Computed values

crystal & case & method & remark & result \\
\hline
vacuum-separated HfO2 (100) slab containing 6 cation planes and constructed from the antipolar orthorhombic structure (space group Pbca) & orientation given for a 10.0 × 5.2 × 5.0 Å bulk cell, excess oxygen bound as peroxide, 1 O per 26 Å² cell on each surface & r2SCAN+rVV10 & not checked against measurements; the k-mesh can miss a band edge & electron affinity (EA) based on the bulk conduction band edge, averaged over the top and bottom surfaces 3.02 eV \\
unsupported 5-cation-layer ZrO2 (100) slab cleaved from the centrosymmetric orthorhombic Pbcn phase & indexed with a = 5.0 Å, b = 5.6 Å, c = 5.2 Å, no adsorbates & HSE06 on r2SCAN+rVV10 geometries & not checked against measurements; the Pbcn crystal isn't quite a minimum; it may have no barrier to the lower form; only metastable; the k-mesh can miss a band edge & electron affinity (EA) based on the bulk conduction band edge, averaged over the top and bottom surfaces 2.42 eV \\
free-standing (111) slab of polar orthorhombic (Pca21) Hf0.5Zr0.5O2 with 2 cation layers & polar axis along c, alternating Hf and Zr planes, 1 OH⁻ adsorbed on the positive surface and 1 H⁺ on the negative surface per 45 Å² cell & r2SCAN+rVV10 & not checked against measurements; sensitive to the arrangement of H; the k-mesh can miss a band edge & depth of the bulk conduction band minimum below the vacuum level of the positive polar face 2.42 eV; electron affinity from the bulk CBM at the negative polar surface 2.02 eV \\